Calculated properties

With AM05, we obtain for BiSbSc8Te6 (Fmm2, no. 42) (remark: doubtful: it includes the strain energy of another functional's geometry) a Sc4SbTe3–Sc4BiTe3 mixing energy (Pmm2 endmembers as reference) of -0.454 meV atom⁻¹.